When thermal ALD of iridium films on Ir(111) from IrCl₃, with HCHO as the second reactant (doses: 10 Pa for 2 s then 100 Pa for 10 s, with 5 s purges) is calculated with a mean-field microkinetic model on r2SCAN+rVV10//rev-vdW-DF2 (worse than guessing on published processes) (remark: this model missed its lab check; self-limited growth), the net per-cycle Ir growth at 200 °C is 3.8 atoms/nm².

When thermal ALD of IrSi on Si-terminated IrSi(011) (axes b < a < c) from Ir(acac)3, then Si3H8 (doses: 10 Pa for 2 s then 100 Pa for 10 s, with 5 s purges, acac: acetylacetonate) is calculated with a mean-field microkinetic model on RPBE//rev-vdW-DF2 (worse than guessing on published processes) (remark: this model missed its lab check; growth from the precursor alone may be false; the model has no sink for the precursor's carbon, so any that stays limits growth; no growth of IrSi; that may be false, as this functional puts deposition too far uphill; not yet steady), the net per-cycle Ir growth at 300 °C is 0.00 atoms/nm² and the net per-cycle Si growth at 300 °C is 0.00 atoms/nm².